Simulation summary

Crystal	Case	Theory	Remark	Segregation energy relative to a substitutional site in bulk Ru (negative = favorable segregation) [eV]
hcp-Ru STGB (11-22)[1-100] with V solute	solute swapped for a Ru atom 1.2 Å from the plane of the boundary, one per 0.95 nm² of boundary area	r²SCAN	this method missed its lab check	-0.11